optB88-vdW//rev-vdW-DF2 predicts that CH$_3$CCH(ads) → CH$_3$CC(ads) + H(ads) on RuAl(110) with mixed Al/Ru termination (remark: the same calculation in rev-vdW-DF2 missed its lab check) has a transition-state energy relative to the adsorbed reactant of 1.10 eV and an E$_a$,app (from the gas-phase reactant) of -1.81 eV.
optB88-vdW//rev-vdW-DF2 predicts that *CH$_3$CH$_2$I → *C$_2$H$_5$ + *I on C$_6$H$_6$*-precovered Mo(110), 1.7 C$_6$H$_6$* nm⁻² (surface cell area 1.75 nm²) (remark: the same calculation in rev-vdW-DF2 missed its lab check on clean surfaces' barriers; further bonds break past the saddle) has a transition-state energy relative to the adsorbed reactant of 0.01 eV and an activation energy of the reverse reaction from the separately adsorbed products of 1.96 eV.
rev-vdW-DF2 predicts that the reaction CH3CH(CH3)OH* → CH3C(CH3)OH* + H* on Rh(111) precovered with 1.3 hfac per nm² (1.57 nm² cell, hfac: hexafluoroacetylacetonate) (remark: this method missed its lab check on clean surfaces' barriers) has a transition-state energy relative to the adsorbed reactant of 1.00 eV.
rev-vdW-DF2 gives the reaction C2H5* → C2H4* + H* on Al-terminated NiAl(100) (remark: this method missed its lab check) a transition-state energy relative to the adsorbed reactant of 1.01 eV.